First-principles data

Within DFT-r2SCAN, ScRhGa in P-62m is found to have a mean interband ε2 from 800 to 2500 nm of 52.

Within DFT-r2SCAN, NiIrGa<sub>2</sub> in P4/mmm is found to have a unscreened plasma energy of free electrons of 5.31 eV, a least unscreened plasma energy over polarisations of 5.10 eV, a lowest plasmon of 20.40 eV, a plasmonic quality −ε1/ε2 at 633 nm of 0.10, a sunlight absorbed by an opaque piece of 43 % and a daylight through a 10 nm film of 35 %.

Within DFT-HSE06, C8H12Ag2FeN4O2S2 in P21/c is found to have a computed band gap of 3.2 eV.

Within r²SCAN shifted to the HSE06 gap, Ba2CdGe2O7 in P-421m is found to have a refractive index at 589 nm (across c) of 1.76 and a refractive index at 589 nm (along c) of 1.79.